Simulation summary

Q: What does LAK with a full core hole on r²SCAN geometries give for an O atom (neighbours Ga at 1.84 Å (which has 4 O), Ga at 1.86 Å (4 O), In at 2.19 Å (5 O)) in amorphous InGaZnO4 (cooled at 3 K/ps) (defect-free, quenched sample 2, 1 eV broadening, energy scale calibrated to ZnO's measured peak) (remark: such values missed their lab check; a learned potential made the glass)?
A: The onset of the O K-edge absorption (where the cross-section reaches 0.25 Mb) is 532.35 eV, the centroid of the O K-edge absorption (over 528 to 548 eV) is 538.51 eV, the peak energy of the O K-edge absorption (1st of 2 peaks) is 534.4 eV and the peak energy of the O K-edge absorption (2nd of 2 peaks) is 547.0 eV.